monoclinic Bi7RuSb24S48 (Cm) | r2SCAN+rVV10 | formation energy -0.29 eV per atom
tetragonal Co9Si4B2 (I-42m), interstitial boron | DFT-r2SCAN | volume that one added B atom takes up 4.8 Å³ | change of the cell's net moment with one B atom added 0.74 μB
monoclinic Ti6C2N (C2/m), (100) face | DFT-r2SCAN | surface energy 1.97 J/m²
orthorhombic Zn5Te4Se (Imm2), (010) face | r2SCAN+rVV10 | surface energy 0.44 J/m²
Li2MnN2 (Ibam) | r2SCAN, for its lowest face | surface energy 0.75 J/m² | ionisation energy of the face 3.08 eV
trigonal Hf3TaAl2C2 (P3m1) | DFT (LDA) | net magnetic moment 0.00 μB per atom
tetragonal Fe3Ir4 (I4/mmm), dilute solid solution of bismuth | DFT-r2SCAN | heat of solution of Bi 1.52 eV | heat of solution of Bi at saturation 1.59 eV | change of volume by one atom of Bi 9.9 Å³
tetragonal Ba8AgTa7O16N8 (P4mm) | DFT-r2SCAN | shear modulus 86 GPa | Young's modulus 215 GPa
ilmenite-type ZnTiO3 (R-3), (10-14) surface, against: GaAs | band alignment (HSE06, as a correction to r2SCAN) | barrier for electrons from GaAs by HSE06 0.37 eV | barrier for holes from GaAs by HSE06 3.06 eV | limiting barrier from GaAs by HSE06 0.37 eV
tetragonal SrCu2Ga2 (I4/mmm) | DFT-r2SCAN | formation energy -0.31 eV per atom
Fe2GeO5 (P-1) | DFT-HSE06 | computed band gap 2.96 eV
cubic TiNiSb (F-43m) | r2SCAN+rVV10 | largest atomic moment 0.41 μB | magnetisation 0.00 T | size of the spin polarisation at Fermi level 0.00 % | lead of parallel spins over the best other order -7 meV per magnetic atom
LaTi2Rh2 (I4/mmm) | DFT-r2SCAN | shear modulus 26 GPa | Young's modulus 74 GPa
cubic Ir2BeSi (Fm-3m) | DFT-r2SCAN | bulk modulus 296 GPa
double perovskite Ca2ScSbO6, neutral missing oxygen atom, at the O-rich extreme | DFT-r2SCAN | formation energy 4.66 eV
orthorhombic AgPtAsS2 (Cmc21) | DFT-r2SCAN | density 7.57 g/cm³ | energy above competing phases -7 meV/atom | cohesive energy 3.84 eV/atom